Calculated properties

cubic boron nitride (F-43m), manganese dopant on a boron site (Mn(B)), charge -1, spin 5/2, about Td symmetry, nucleus: B with 4 N at 1.56 to 1.57 Å, 3.61 Å from the atom with the most spin, mean of 6 alike / HSE06 (remark: in a test radical the isotropic part was over 25% off the all-electron value) / principal ¹¹B hyperfine value (smallest in size): -0.58 MHz / principal ¹¹B hyperfine value (middle in size): -0.59 MHz / principal ¹¹B hyperfine value (largest in size): 1.03 MHz / core-polarization part of the isotropic ¹¹B hyperfine coupling: 0.00 MHz